{"compound": "monoclinic MgZn₃S₂Te₂", "space_group": "Pm", "method": "vdW-DF3-opt1", "remark": "doubtful: it includes the strain energy of another functional's geometry", "ΔEf [eV per atom]": -0.7}
{"compound": "monoclinic RbSbO₂", "space_group": "C2/c", "method": "DFT (r2SCAN)", "average electronic part of the relative permittivity": 3.390, "n∞ (orientational average)": 1.841}
{"compound": "ZrTiFeAl3", "space_group": "R3m", "method": "WC", "net magnetic moment μ [μB per atom]": 0.2}
{"compound": "tetragonal HfTiRuN₃", "space_group": "I4mm", "system": "at the lattice parameters of HfTiNbN₃", "method": "DFT (PBEsol)", "ρλ product along [001] [10⁻¹⁶ Ω m²]": 56.08}